Simulation summary

At the r2SCAN+rVV10 level, AlSe [C2/m] (temperature: 600 K) shows a median speed of heat-carrying phonons along the highest-κ direction of 1.8 km/s and a median τ of heat-carrying phonons along the κ$_{max}$ direction of 7.8 ps. According to HSE06 hybrid DFT, SrV$_{4}$O$_{10}$ [Cm] has an electronic dielectric constant of 6.68, a real part of the refractive index of 2.59, a birefringence of 1.490, a sub-bandgap reflectance of 0.196 and an α$_{el}$ of 30.1 Å³ per formula unit. According to r2SCAN+U, AgZnNi$_{2}$F$_{8}$ [C2/m] has a vibrational free energy at 50 K of 48 meV per atom, a vibrational free energy at 100 K of 46 meV per atom, a vibrational free energy at 200 K of 33 meV per atom, a vibrational free energy at 298 K of 12 meV per atom, a vibrational free energy at 600 K of -94 meV per atom and a vibrational free energy at 1000 K of -292 meV per atom. According to r2SCAN meta-GGA, BaLa$_{2}$O$_{4}$ [Fd$\bar{3}$m] (temperature: 600 K) has a κ$_{L}$ of 3.5 W/m·K, an isotope-pure lattice thermal conductivity (LTC) of 3.5 W/m·K, a lattice thermal conductivity κ$_{L}$ for 100 nm grains of 2.4 W/m·K, a thermal diffusivity due to phonons of 1.8 mm²/s, a constant-volume heat capacity of 1.94 MJ/(m³ K) and an anharmonic phonon linewidth as a percentage of phonon frequency (weighted by heat capacity) of 6.6. According to r2SCAN + spin-orbit coupling, electrons in PbPtF6 [R-3m] has a highest power factor normalised by the relaxation time at 300 K with a Seebeck coefficient of magnitude no less than 100 microvolts per K of 3.3 ×10¹⁰ W/(m K² s) and a highest power factor normalised by the relaxation time at 600 K with a Seebeck coefficient of magnitude no less than 100 microvolts per K of 14 ×10¹⁰ W/(m K² s). According to r2SCAN + spin-orbit coupling, hole-type charge carriers in Ag$_{4}$CdSi$_{2}$S$_{7}$ [Cc] has an absolute Seebeck coefficient S(T = 300 K) at doping level N = 1e+18 cm⁻³ of 579 μV/K, an absolute Seebeck coefficient S(T = 300 K) at doping level N = 1e+19 cm⁻³ of 381 μV/K, an absolute Seebeck coefficient S(T = 300 K) at doping level N = 1e+20 cm⁻³ of 184 μV/K and an absolute Seebeck coefficient S(T = 300 K) at doping level N = 1e+21 cm⁻³ of 19 μV/K. According to HSE06 hybrid DFT, BaY2Si2O7F2 [P-1] has an electronic dielectric constant of 2.90, a real part of the refractive index of 1.70, a birefringence of 0.025, a sub-bandgap reflectance of 0.068 and an α$_{el}$ of 17.3 Å³ per formula unit. At the r2SCAN meta-GGA level, CuGaSeS [Cc] (remark: signs depend on the cell's orientation) shows a 11 component of the linear electro-optic tensor r of 0.52 pm/V, a 62 component of the linear electro-optic tensor r of 0.41 pm/V, a 21 component of the linear electro-optic tensor r of 0.31 pm/V and a 33 component of the linear electro-optic tensor r of 0.11 pm/V.